MnAg₂TeO₆ in #146 was studied in r²SCAN+U, where its first-neighbor distance r(Mn–O) equals 1.91 Å, its first-neighbor distance r(Te–O) equals 1.93 Å and its first-neighbor distance r(Ag–O) equals 2.36 Å.
bismuth disulfide in #12 was studied in r²SCAN+rVV10, where its distance between nearest sulfur atoms equals 2.12 Å and its first-neighbor distance r(Bi–S) equals 2.61 Å.
Within r2SCAN meta-GGA, CuYP₂ in #129 is found to have a first-neighbor distance r(Cu–P) of 2.38 Å, a distance between nearest phosphorus atoms of 2.63 Å and a first-neighbor distance r(Y–P) of 2.86 Å.
Within r²SCAN+rVV10, Sr5SeS4 in C2/m is found to have a first-neighbor distance r(Sr–S) of 3.00 Å and a first-neighbor distance r(Sr–Se) of 3.07 Å.
Within r²SCAN+U, ZnMnC₂O₆ in #148 is found to have a first-neighbor distance r(C–O) of 1.29 Å, a first-neighbor distance r(Zn–O) of 2.11 Å and a first-neighbor distance r(Mn–O) of 2.20 Å.
4H(a)-tantalum diselenide was studied in r²SCAN+rVV10, where its first-neighbor distance r(Ta–Se) equals 2.60 Å.
Within r²SCAN+rVV10, LuNaCl₄ in #60 is found to have a first-neighbor distance r(Lu–Cl) of 2.50 Å and a first-neighbor distance r(Na–Cl) of 2.75 Å.
MoTaCa₂O₆ in #12 was studied in r²SCAN+U, where its first-neighbor distance r(Ta–O) equals 1.98 Å, its first-neighbor distance r(Mo–O) equals 2.10 Å and its first-neighbor distance r(Ca–O) equals 2.32 Å.
Within r²SCAN+rVV10, LiTeI₄ in #66 is found to have a first-neighbor distance r(Te–I) of 2.93 Å and a first-neighbor distance r(Li–I) of 2.97 Å.
SrZrTeO6 in P-31c was studied in r2SCAN meta-GGA, where its first-neighbor distance r(Te–O) equals 1.93 Å, its first-neighbor distance r(Zr–O) equals 2.11 Å and its first-neighbor distance r(Sr–O) equals 2.56 Å.
lithium orthotellurate in #148 was studied in r2SCAN meta-GGA, where its first-neighbor distance r(Te–O) equals 1.93 Å and its first-neighbor distance r(Li–O) equals 1.94 Å.
Within r2SCAN meta-GGA, Nb₂Sn₂O₇ in #12 is found to have a first-neighbor distance r(Nb–O) of 1.84 Å and a first-neighbor distance r(Sn–O) of 2.19 Å.
inverse perovskite lithium barium hydride was studied in r2SCAN meta-GGA, where its first-neighbor distance r(Li–H) equals 2.00 Å and its first-neighbor distance r(Ba–H) equals 2.83 Å.
Within r2SCAN meta-GGA, ordered In₀.₁₂₅Ga₀.₈₇₅N in #8 is found to have a first-neighbor distance r(Ga–N) of 1.93 Å and a first-neighbor distance r(In–N) of 2.10 Å.
MgHgSi2As4 in I-4 was studied in r2SCAN meta-GGA, where its first-neighbor distance r(Si–As) equals 2.36 Å, its first-neighbor distance r(Mg–As) equals 2.60 Å and its first-neighbor distance r(Hg–As) equals 2.66 Å.
Within r2SCAN meta-GGA, AlSrB₃O₇ in #67 is found to have a first-neighbor distance r(B–O) of 1.39 Å, a first-neighbor distance r(Al–O) of 1.81 Å and a first-neighbor distance r(Sr–O) of 2.53 Å.